With PBEsol+D3(BJ), we obtain for CsKAl$_2$Te$_4$ in C2, No. 5 (remark: doubtful: it includes the strain energy of another functional's geometry) a mixing enthalpy with respect to C2/c CsAlTe$_2$ and C2/c KAlTe$_2$ of 14.02 meV per atom.